wurtzite GaN [P63mc], Li on Ga's site next to Sc on Ga's site, charge 0, spin 1, about Cs symmetry, nucleus: Sc with 4 N at 2.02 to 2.11 Å, part of the defect, 4.61 Å from the atom with the most spin by DD-PBE0 on HSE06 geometries (remark: transition-metal guests' couplings missed their lab check) -> ⁴⁵Sc isotropic hfc constant 1.91 MHz, anisotropic hyperfine constant b of ⁴⁵Sc (A∥ = a + 2b) 1.63 MHz
4H-SiC [P63mc], Sc on Si's site next to interstitial C, 4H polytype, charge -2, spin 1/2, on the quasi-cubic site of Si, about Cs symmetry, nucleus: Sc with 5 C at 2.09 to 2.17 Å, part of the defect, 2.09 Å from the atom with the most spin by HSE (remark: transition-metal guests' couplings missed their lab check) -> ⁴⁵Sc isotropic hfc constant -16.5 MHz, anisotropic hyperfine constant b of ⁴⁵Sc (A∥ = a + 2b) 19.6 MHz
monoclinic ZrO2, defect pair of a Sc-on-Zr substitution and H at an interstitial site (Sc_Zr–H_i), charge +1, spin 1/2, about C1 symmetry, nucleus: Sc with 7 O at 2.11 to 2.27 Å and 1 H at 2.28 Å, part of the defect, 2.27 Å from the atom with the most spin by r2SCAN on HSE06 geometries (remark: transition-metal guests' couplings missed their lab check; a lower, rearranged state exists) -> ⁴⁵Sc isotropic hfc constant -11.8 MHz, anisotropic hyperfine constant b of ⁴⁵Sc (A∥ = a + 2b) -0.20 MHz
baddeleyite-type HfO2, defect pair of a Mg-on-Hf substitution and a Sc-on-Hf substitution (MgHf–ScHf), charge 0, spin 1/2, about C1 symmetry, nucleus: Sc with 7 O at 2.10 to 2.28 Å, part of the defect, 2.28 Å from the atom with the most spin by PBEsol on HSE06 geometries (remark: transition-metal guests' couplings missed their lab check) -> ⁴⁵Sc isotropic hfc constant -3.82 MHz, anisotropic hyperfine constant b of ⁴⁵Sc (A∥ = a + 2b) 0.76 MHz
rocksalt MgO, defect pair of a F-on-O substitution and a Sc-on-Mg substitution (FO–ScMg), charge 0, spin 1, about Cs symmetry, nucleus: Sc with 5 O at 2.19 to 2.26 Å and 1 F at 2.34 Å, part of the defect and with the most spin by r2SCAN on HSE06 geometries (remark: transition-metal guests' couplings missed their lab check; the ground state is unsure; the orbital term is left out, and may be large) -> ⁴⁵Sc isotropic hfc constant 104 MHz, anisotropic hyperfine constant b of ⁴⁵Sc (A∥ = a + 2b) -16.9 MHz
wurtzite AlN, defect pair of a Li-on-Al substitution and a Sc-on-Al substitution (LiAl–ScAl), charge 0, spin 1, about Cs symmetry, nucleus: Sc with 5 N at 2.02 to 2.88 Å, part of the defect, 4.42 Å from the atom with the most spin by DD-PBE0 on HSE06 geometries (remark: transition-metal guests' couplings missed their lab check) -> ⁴⁵Sc isotropic hfc constant 1.52 MHz, anisotropic hyperfine constant b of ⁴⁵Sc (A∥ = a + 2b) 1.91 MHz